First-principles data

3R-LaCuO<sub>2</sub>, [11-20] axis strained uniaxially by +1% by DFT (r2SCAN) -> lowest ω<sub>opt</sub>(Γ) (< 0 if imaginary) 113.8 cm-1
trigonal ordered Hf<sub>0.8</sub>Zr<sub>0.2</sub>S<sub>1.8</sub>Te<sub>0.2</sub> (P3m1, no. 156), [11-20] axis strained uniaxially by -1.5% by r2SCAN+D3(BJ) -> lowest ω<sub>opt</sub>(Γ) (< 0 if imaginary) 12.57 cm-1
orthorhombic BaScAgSe<sub>3</sub> (Cmcm, no. 63) by PET-OMAD-S (machine-learned potential) -> lowest ω<sub>opt</sub>(Γ) (< 0 if imaginary) 44.65 cm-1
Mg2SrWO6 (C2/m), on the lattice of Cd2SrWO6 by DFT (PBEsol) -> lowest ω<sub>opt</sub>(Γ) (< 0 if imaginary) -84.82 cm-1, mean high-frequency relative permittivity 4.316, directionally averaged long-wavelength refractive index 2.078
TiTa2W3 (P4/mmm) by optPBE-vdW -> lowest ω<sub>opt</sub>(Γ) (< 0 if imaginary) 61.51 cm-1
orthorhombic RuAl<sub>5</sub> (Pmmm, no. 47) by MACE-MPA-0 (machine-learned potential) -> lowest ω<sub>opt</sub>(Γ) (< 0 if imaginary) 114.5 cm-1
tetragonal PdCu<sub>4</sub> (I4/m, no. 87), uniaxial strain ∥ [001]: +2.25%, transverse dimensions constant by MEAM (force field) -> lowest ω<sub>opt</sub>(Γ) (< 0 if imaginary) 148.2 cm-1
trigonal Sc<sub>3</sub>N<sub>2</sub> (P-3m1, no. 164), (0001)-plane biaxial strain: +1.5% by DFT (r2SCAN) -> lowest ω<sub>opt</sub>(Γ) (< 0 if imaginary) 149.1 cm-1
MnCoRuSn (Pmmm) by DFT (PBEsol) -> lowest ω<sub>opt</sub>(Γ) (< 0 if imaginary) 102.3 cm-1
trigonal ordered In<sub>0.25</sub>Ga<sub>0.75</sub>Se<sub>0.875</sub>S<sub>0.125</sub> (P3m1, no. 156), (0001)-plane biaxial strain: +0.5% by PET-MAD-S 1.6+D3(BJ) (machine-learned potential) -> lowest ω<sub>opt</sub>(Γ) (< 0 if imaginary) 12.57 cm-1
cubic LiVF<sub>6</sub> (Fm-3m, no. 225) by DFT (r2SCAN) -> lowest ω<sub>opt</sub>(Γ) (< 0 if imaginary) -40.37 cm-1, mean high-frequency relative permittivity 2.311, directionally averaged long-wavelength refractive index 1.520, birefringence (n<sub>e</sub> − n<sub>o</sub>) 0.000
cubic PtAg<sub>3</sub> (Pm-3m, no. 221), [001] axis strained uniaxially by +2% by DFT (PBEsol) -> lowest ω<sub>opt</sub>(Γ) (< 0 if imaginary) 113.7 cm-1
orthorhombic BaCu<sub>3</sub>O<sub>4</sub> (Cmmm, no. 65) by CHGNet 0.3.0 (machine-learned potential) -> lowest ω<sub>opt</sub>(Γ) (< 0 if imaginary) 47.32 cm-1
orthorhombic InHBr (Immm, no. 71) by DFT (PBEsol) -> lowest ω<sub>opt</sub>(Γ) (< 0 if imaginary) -66.04 cm-1, mean high-frequency relative permittivity 5.454, directionally averaged long-wavelength refractive index 2.336
B2 cobalt monoaluminide (Pm-3m, no. 221), (111)-plane biaxial strain: +2% by EAM (force field) -> lowest ω<sub>opt</sub>(Γ) (< 0 if imaginary) 257.9 cm-1
rhombohedral ordered Mg<sub>0.25</sub>Cd<sub>0.25</sub>Zn<sub>0.5</sub>O (R3m, no. 160) by DFT (PBEsol) -> lowest ω<sub>opt</sub>(Γ) (< 0 if imaginary) 40.70 cm-1, orientation-averaged phonon thermal conductivity at room temperature 13.09 W/mK, phonon thermal conductivity κ<sub>ph</sub> in the plane normal to c at room temperature 16.89 W/mK, isotopically pure lattice thermal conductivity κ<sub>pure</sub> at room temperature, averaged over x, y and z 13.93 W/mK
monoclinic ordered WSe<sub>0.25</sub>Te<sub>1.75</sub> (Cm, no. 8), uniaxial strain ∥ [001]: +1.6%, transverse dimensions constant by rVV10 -> lowest ω<sub>opt</sub>(Γ) (< 0 if imaginary) 19.77 cm-1
trigonal SrCoO<sub>6</sub>Cl (P312, no. 149) by DFT (r2SCAN) -> lowest ω<sub>opt</sub>(Γ) (< 0 if imaginary) 127.9 cm-1
trigonal ordered Sn<sub>0.25</sub>Ge<sub>0.625</sub>Si<sub>0.125</sub> (P3m1, no. 156), [0001] axis strained uniaxially by +3% by DFT (PBEsol) -> lowest ω<sub>opt</sub>(Γ) (< 0 if imaginary) 41.19 cm-1
cubic LuNbO<sub>4</sub> (lutetium orthoniobate) (F-43m, no. 216) by BEEF-vdW -> lowest ω<sub>opt</sub>(Γ) (< 0 if imaginary) 49.08 cm-1
MgCdZn5Te7 (R3m) by MACE-MPA-0 (machine-learned potential) -> lowest ω<sub>opt</sub>(Γ) (< 0 if imaginary) 19.49 cm-1
rhombohedral ordered Hg<sub>0.4</sub>Mg<sub>0.6</sub>S (R3m, no. 160) by DFT (PBEsol) -> lowest ω<sub>opt</sub>(Γ) (< 0 if imaginary) 21.08 cm-1
rhombohedral ScZn<sub>3</sub>GaSe<sub>6</sub> (R3m, no. 160) by DFT (PBEsol) -> lowest ω<sub>opt</sub>(Γ) (< 0 if imaginary) 26.25 cm-1
cubic ordered LiCl<sub>0.75</sub>Br<sub>0.25</sub> (Pm-3m, no. 221) by hybrid DFT (HSE06) -> lowest ω<sub>opt</sub>(Γ) (< 0 if imaginary) 95.54 cm-1
rhombohedral CNH<sub>6</sub>F (R3m, no. 160), +1.5% equibiaxial strain in (0001), other strain components zero by r2SCAN+D3(BJ) -> lowest ω<sub>opt</sub>(Γ) (< 0 if imaginary) 123.7 cm-1
orthorhombic Zr<sub>2</sub>Co<sub>2</sub>Ag (Immm, no. 71), using the Zr<sub>2</sub>Co<sub>2</sub>Cu cell parameters by DFT (r2SCAN) -> lowest ω<sub>opt</sub>(Γ) (< 0 if imaginary) 118.2 cm-1
monoclinic Cu<sub>2</sub>CdSnSSe<sub>3</sub> (Cm, no. 8) by optPBE-vdW -> lowest ω<sub>opt</sub>(Γ) (< 0 if imaginary) 44.01 cm-1
Ga3AlAs4 (R3m), on the lattice of Ga3AlP4 by DFT (r2SCAN) -> lowest ω<sub>opt</sub>(Γ) (< 0 if imaginary) 48.42 cm-1
cubic MgLaRh<sub>4</sub> (F-43m, no. 216) by DFT (PBEsol) -> lowest ω<sub>opt</sub>(Γ) (< 0 if imaginary) 49.33 cm-1, electron-phonon coupling constant λ 0.707, electronic MFP λ<sub>e</sub> (T = 300 K) 2.415 nm
cubic WCo<sub>2</sub> (Fd-3m, no. 227), using the TaCo<sub>2</sub> cell parameters by hybrid DFT (HSE06) -> lowest ω<sub>opt</sub>(Γ) (< 0 if imaginary) 38.94 cm-1
rutile tin(IV) oxide (P4<sub>2</sub>/mnm, no. 136), +3% equibiaxial strain in (100), other strain components zero by DFT (LDA) -> lowest ω<sub>opt</sub>(Γ) (< 0 if imaginary) 100.2 cm-1
BaBiBO4 (C2/m) by DFT (r2SCAN) -> lowest ω<sub>opt</sub>(Γ) (< 0 if imaginary) 47.53 cm-1, mean high-frequency relative permittivity 3.812, directionally averaged long-wavelength refractive index 1.952